DFT results

We ran r2SCAN on cubic BaCa3Ir (Pm-3m) and found that its field gradient Vzz (Ir) is -1.56 ×10²¹ V/m², its field gradient's asymmetry (Ir) is 0.00, its quadrupole coupling size (Ir) is 30.7 MHz and its highest NQR line (Ir) is 15.4 MHz.

When orthorhombic Se (C2221) is calculated with HSE06 + spin-orbit coupling, the undoped Seebeck coefficient (a, 900 K) is -94 μV/K and the undoped Seebeck coefficient (b, 900 K) is 89 μV/K.